TiAl3 (I4/mmm), P trapped at a vacancy of Ti, P next to 3 Ti and 9 Al, one Al atom moved from its own site to a site of Ti
functional: r2SCAN+rVV10 on rescaled r2SCAN geometries
remark: not checked against measurements
binding energy of interstitial phosphorus to the vacancy excluding ZPE (positive for attraction): 2.29 eV
zero-point-corrected vacancy binding energy E_bind of interstitial P (ZPE from r2SCAN, positive when binding is favorable): 2.30 eV

NbAl3 (niobium trialuminide) (I4/mmm, no. 139), P bound to the Nb vacancy, nearest neighbors of P: 8 Al
functional: r2SCAN+rVV10 on rescaled r2SCAN geometries
remark: not checked against measurements
binding energy of interstitial phosphorus to the vacancy excluding ZPE (positive for attraction): 3.78 eV
zero-point-corrected vacancy binding energy E_bind of interstitial P (ZPE from r2SCAN, positive when binding is favorable): 3.80 eV

Mo3Si (Pm-3n), P trapped at a vacancy of Si, P next to 12 Mo
functional: PBEsol on rescaled r2SCAN geometries
remark: not checked against measurements
binding energy of interstitial phosphorus to the vacancy excluding ZPE (positive for attraction): 8.62 eV
zero-point-corrected vacancy binding energy E_bind of interstitial P (ZPE from r2SCAN, positive when binding is favorable): 8.65 eV

TaSi2 (tantalum disilicide) (P6222, no. 180), P bound to the Ta vacancy, P adjacent to 7 Si and 2 Ta
functional: RPBE on rescaled r2SCAN geometries
remark: not checked against measurements
binding energy of interstitial phosphorus to the vacancy excluding ZPE (positive for attraction): 2.95 eV
zero-point-corrected vacancy binding energy E_bind of interstitial P (ZPE from r2SCAN, positive when binding is favorable): 2.97 eV

WC (tungsten monocarbide) (P-6m2, no. 187), P bound to the C vacancy, P adjacent to 6 W and 8 C
functional: RPBE on rescaled r2SCAN geometries
remark: not checked against measurements; the small cell strains the interstitial, raising its energy
binding energy of interstitial phosphorus to the vacancy excluding ZPE (positive for attraction): 6.98 eV
zero-point-corrected vacancy binding energy E_bind of interstitial P (ZPE from r2SCAN, positive when binding is favorable): 6.97 eV